Calculated properties

Calculations on lanthanum yttrium aluminum oxide (LaYAl$_2$O$_6$) (space group P4/mmm, tetragonal) with r²SCAN+rVV10 yield a reciprocal of the direction-averaged inverse hole effective mass of 0.838 m_0.
With revPBE, we obtain for a sheet of TiVPbS6 a vacuum work function of 5.9 eV.